{"compound": "titanium disilicide (TiSi2)", "space_group": "Cmcm", "system": "O interstitial migration, in the fastest direction, along [001]", "method": "RPBE + harmonic transition-state theory on rescaled r²SCAN geometries and vibrations", "remark": "not checked against measurements; most of the impurity would be trapped at vacancies, so a measured diffusivity would be lower; reaching this path from the most stable site may cost more", "log10 of the diffusivity in m²/s (100 °C)": -14.3, "log10 of the diffusivity in m²/s (400 °C)": -10.7, "log10 of the diffusivity in m²/s (800 °C)": -9.1, "activation energy of diffusion (Arrhenius slope at 400 °C) [eV]": 0.59, "log10 of the diffusion prefactor D0 in m²/s (400 °C)": -6.3}
{"compound": "one Li atom on suspended single-layer 1H-MoSe2 with two adjacent Se2 double vacancies, each an empty column", "method": "r²SCAN+rVV10", "remark": "not checked against measurements; assumes that the spin changes freely", "barrier to pass through the sheet from where it lands [eV]": 1.30}
{"compound": "HCl adsorbed on Al-terminated θ-CuAl2(001) precovered with 5.5 Cl per nm²", "system": "1.46 nm² cell", "method": "rev-vdW-DF2", "remark": "an adsorbed state may be short-lived", "Cl-H bond length within the adsorbate [Å]": 1.32}
{"compound": "zincblende Si0.5Ge0.5", "system": "P replacing Ge complexed with an O interstitial defect, an ordered alloy, charge +1, atom: Si with 1 O at 1.60 Å, 1 P at 2.32 Å and 2 Ge at 2.39 Å, 1.6 Å from the defect", "method": "HSE06 ΔSCF on r²SCAN geometries", "remark": "such values missed their lab check; one k-point can split like atoms by about 0.3 eV; the frozen core may make Si's shifts 10 to 20% too large", "core-level Si 2p binding-energy shift (relative to the perfect crystal) [eV]": 1.20}
{"compound": "β-trisilicon tetranitride", "system": "P replacing Si complexed with P replacing Si, charge +1, spin 1/2, about C1 symmetry", "method": "HSE06", "remark": "this charge is never the stable one", "net spin on all the N atoms [electrons]": 0.43, "net spin on all the P atoms [electrons]": 0.49, "net spin on all the Si atoms [electrons]": 0.08}
{"compound": "neutral Si atom interacting with a neutral Ir atom in vacuum", "system": "lowest electronic state found", "method": "scalar-relativistic r²SCAN", "highest occupied orbital energy (2 Å apart) [eV]": -5.21}
{"compound": "bare (100) surface of TiN", "system": "ordered monolayer of the phosphonic acid C11H25O3P (R-PO(OH)2 → RPO3H* + ½ H2, R = undecyl), 3.2 molecules per nm², 2 per cell", "method": "optB88-vdW on rev-vdW-DF2 geometries", "remark": "not checked against measurements", "reaction energy per molecule (from the uncoated surface and the gas, negative if favourable) [eV]": -4.38}
{"compound": "clean Pt(111) vs. amorphous SiO2 with 4.1 OH/nm²", "system": "initial uptake of tricarbonyl(trimethylenemethane)ruthenium after the inhibitor aniline (100 Pa; a layer with a one-molecule gap in each cell wherever it stays), precursor at 10 Pa", "method": "transition-state theory on optB88-vdW//r²SCAN+rVV10 (no better than guessing on published processes)", "remark": "r2SCAN+rVV10 missed its lab check on sticking probabilities; first steps on ideal surfaces, not a film's selectivity; one patch of a glass that a learned potential made; the limits are for a further step that takes 1 s or no time; the reference surface relaxed to a lower form; the slab has a lower form; this approach missed its lab check on selectivity", "lower limit of log10 of the uptake rate on Pt(111) over that on SiO2 (250 °C)": 4.7, "lower limit of log10 of the uptake rate on Pt(111) over that on SiO2 (350 °C)": 4.8, "upper limit of log10 of the uptake rate on Pt(111) over that on SiO2 (250 °C)": 6.9, "upper limit of log10 of the uptake rate on Pt(111) over that on SiO2 (350 °C)": 8.7}
{"compound": "gaseous FeI", "system": "name: iron monoiodide", "method": "r²SCAN-D4//ωB97X-D3(BJ)", "remark": "not checked against measurements; a ground state's spin is unsure; probably a little low, as the bonds to iodine come out too short", "vertical electron affinity [eV]": 1.79}
{"compound": "HCHO adsorbed on the Si-terminated NiSi2(111) surface", "method": "r²SCAN+rVV10//rev-vdW-DF2", "remark": "the same calculation in rev-vdW-DF2 missed its lab check on binding energies", "harmonic free energy of adsorption at 10 Pa (200 °C) [eV]": -0.31, "harmonic free energy of adsorption at 10 Pa (300 °C) [eV]": -0.05, "harmonic free energy of adsorption at 10 Pa (400 °C) [eV]": 0.20}
{"compound": "breakdown of CCCC already adsorbed on Co/Si-terminated CoSi(100) into CCC* and adsorbed C", "method": "RPBE//rev-vdW-DF2", "remark": "not checked against measurements; the surface itself rearranges", "reaction energy (each species adsorbed separately) [eV]": 0.85}
{"compound": "gaseous CoF3", "system": "name: cobalt trifluoride", "method": "binary-encounter-Bethe (BEB) theory on Hartree-Fock orbitals with an ωB97M-V threshold", "remark": "not checked against measurements; Hartree-Fock's electronic state may differ from DFT's", "electron-impact ionization rate coefficient (Maxwellian electrons, kT = 2 eV) [m³/s]": 7.6e-18, "electron-impact ionization rate coefficient (Maxwellian electrons, kT = 3 eV) [m³/s]": 1.5e-16, "electron-impact ionization rate coefficient (Maxwellian electrons, kT = 5 eV) [m³/s]": 2e-15, "electron-impact ionization rate coefficient (Maxwellian electrons, kT = 10 eV) [m³/s]": 1.9e-14}
{"compound": "InGaZnO4", "space_group": "P2/m", "system": "interstitial F next to interstitial H, Ga and Zn ordered in rows, charge 0, atom: F with 1 Ga at 1.93 Å, 2 Zn at 1.99 to 2.04 Å and 3 O at 2.24 to 2.32 Å, part of the defect", "method": "HSE06 ΔSCF on r²SCAN geometries", "remark": "such values missed their lab check, which had only other elements", "core-level F 1s binding-energy shift (relative to F on O's site at charge +1) [eV]": -1.47}
{"compound": "reaction Ru(cymene)(chd)* → Ru(chd)* + cymene* on Ru(0001) precovered with 10.1 H per nm²", "system": "1.59 nm² cell, chd: 1,3-cyclohexadiene, cymene: p-cymene", "method": "harmonic transition-state theory on RPBE//rev-vdW-DF2", "remark": "the search may have missed a lower arrangement of the layer; the path may rise further; any barrier to entering the layer is left out; only an estimate, as no saddle converged; may be too fast, as any rise to the separated fragments isn't counted", "log10 of the reaction probability per collision from the gas (300 °C, if the layer doesn't block it)": -26.8}
{"compound": "aluminium (Al)", "space_group": "Fm-3m", "system": "under a constant hydrostatic pressure of 4 GPa, in tension along [100], other stresses relaxed, stress and strain counted from the hydrostatic state", "method": "r²SCAN", "distance between the Al-Al neighbours that the load stretches most (at 0% tensile strain) [Å]": 2.783, "distance between the Al-Al neighbours that the load stretches most (at 1% tensile strain) [Å]": 2.793, "distance between the Al-Al neighbours that the load stretches most (at 2.5% tensile strain) [Å]": 2.808, "distance between the Al-Al neighbours that the load stretches most (at 5% tensile strain) [Å]": 2.835, "distance between the Al-Al neighbours that the load stretches most (at 7.5% tensile strain) [Å]": 2.864, "distance between the Al-Al neighbours that the load stretches most (at 10% tensile strain) [Å]": 2.895}
{"compound": "polar orthorhombic (Pca21) HfO2 with Gd on 12.5% of the cation sites and Ta on 12.5% of the cation sites", "system": "stress-free, one quasi-random Hf24Gd4Ta4O64 cell, single domain, axis 1 the long one and 3 along the polarization as counted from fluorite", "method": "PBEsol", "remark": "not checked against measurements", "elastic constant C11 [GPa]": 348, "elastic constant C22 [GPa]": 376, "elastic constant C33 [GPa]": 355, "elastic constant C23 [GPa]": 126, "elastic constant C13 [GPa]": 108, "elastic constant C12 [GPa]": 141}